Computed values

Task: estimate the DFT-PBE result for IrPtSi2 (P2_1/m, #11).
Answer: a 5.473 angstrom, length of lattice vector b 3.580 angstrom and lattice parameter c 6.095 angstrom

Task: estimate the rev-vdW-DF2 result for SnGeSb4Te8 (C2/m).
Answer: a 27.51 angstrom, length of lattice vector b 4.330 angstrom, lattice parameter c 7.516 angstrom, volumetric mass density 6.331 g/cc, average nearest-neighbor distance ⟨d_NN⟩ 3.032 angstrom and conventional unit cell angle β 95.35 °

Task: estimate the r2SCAN+D3(BJ) result for Hf2SSe2Te (P3m1, #156).
Answer: a 3.760 angstrom and lattice parameter c 12.57 angstrom

Q: What does DFT-PBEsol give for an I_S center in PtSnS (P2_13, #198) (x_I = 12.5%)?
A: The a is 6.182 angstrom, the average nearest-neighbor distance at the 4-coordinate dopant site is 2.705 angstrom and the ΔV/V (per-atom volumes) is 3.515 %.

Task: estimate the DFT-PBEsol result for GeSb2Te4 (R-3m).
Answer: a 4.246 angstrom, lattice parameter c 38.78 angstrom, volumetric mass density 6.800 g/cc, average nearest-neighbor distance ⟨d_NN⟩ 2.980 angstrom and shortest interatomic distance 2.932 angstrom
Measurements on it find a = 4.24, c = 41.125 Å (stable, layered) and a density of 6.467 g/cm³ (stable, layered, calculated from lattice parameters).

Task: estimate the rev-vdW-DF2 result for GeSb2Se2Te2 (R3m).
Answer: a 4.161 angstrom, lattice parameter c 39.88 angstrom, volumetric mass density 6.075 g/cc, average nearest-neighbor distance ⟨d_NN⟩ 2.879 angstrom and mean layer spacing 13.29 angstrom

Q: What does DFT-PBE give for a Hg_Al center (site 2 of 3) in ordered In0.5Al1.5O3 (R3, #146) (1 in every 12 substituted)?
A: The a is 5.062 angstrom, the lattice parameter c is 13.76 angstrom, the average nearest-neighbor distance at the 6-coordinate dopant site is 2.279 angstrom and the ΔV/V (per-atom volumes) is 4.572 %.

Q: What does DFT-PBE give for ordered AlP0.5Sb0.5 (C2, #5)?
A: The a is 5.855 angstrom, the length of lattice vector b is 5.849 angstrom, the lattice parameter c is 5.883 angstrom, the volumetric mass density is 3.407 g/cc, the average nearest-neighbor distance ⟨d_NN⟩ is 2.494 angstrom and the average distance from Sb to its 4 nearest neighbors is 2.639 angstrom.

Task: estimate the rev-vdW-DF2 result for PbTiTe3 (R3m, #160).
Answer: a 4.010 angstrom, lattice parameter c 32.80 angstrom, volumetric mass density 6.957 g/cc, average nearest-neighbor distance ⟨d_NN⟩ 2.876 angstrom and mean layer spacing 10.93 angstrom

Q: What does DFT-PBE give for beta-InCl?
A: The a is 4.441 angstrom, the length of lattice vector b is 12.60 angstrom and the lattice parameter c is 4.481 angstrom.

Q: What does PBE+D3(BJ) give for ordered Bi2S1.5Te1.5 (Cm, #8)?
A: The a is 19.36 angstrom, the length of lattice vector b is 4.190 angstrom, the lattice parameter c is 7.239 angstrom, the volumetric mass density is 7.496 g/cc, the average nearest-neighbor distance ⟨d_NN⟩ is 2.923 angstrom and the conventional unit cell angle β is 97.29 °.

Q: What does rVV10 give for a Sb_Ge center (site 2 of 2) in SnPbGe2Se4 (Pm, #6) (ε_biaxial = +2.25%, strain plane (001) in the ordered-cell basis, doping level 1/8)?
A: The a is 4.625 angstrom, the length of lattice vector b is 4.242 angstrom, the lattice parameter c is 11.51 angstrom, the average nearest-neighbor distance at the 3-coordinate dopant site is 2.826 angstrom and the ΔV/V (per-atom volumes) is 0.231 %.

Q: What does DFT (r2SCAN) give for a Ga_Sn center in ordered Sn0.5Si0.5O2 (P-42_1m, #113) (1 in every 4 substituted)?
A: The a is 4.433 angstrom, the lattice parameter c is 5.875 angstrom, the average nearest-neighbor distance at the 6-coordinate dopant site is 1.982 angstrom and the ΔV/V (per-atom volumes) is -2.275 %.

Q: What does DFT-PBEsol give for hcp Ru?
A: The a is 2.692 angstrom, the lattice parameter c is 4.243 angstrom, the volumetric mass density is 12.61 g/cc, the average nearest-neighbor distance ⟨d_NN⟩ is 2.630 angstrom and the shortest interatomic distance is 2.630 angstrom.
As measured, it has a = 2.704, c = 4.282 Å (hcp, 298 K) and a density of 12.2 g/cm³ (hexagonal close packed).

Q: What does DFT-PBE give for HfZrTiN3 (P3m1)?
A: The a is 3.170 angstrom and the lattice parameter c is 7.704 angstrom.

Q: What does DFT-PBE give for C16 Al2Cu?
A: The a is 6.055 angstrom and the lattice parameter c is 4.885 angstrom.
In the lab, Al2Cu (I4/mcm) shows a = 6.066, c = 4.874 Å (θ (tetragonal)).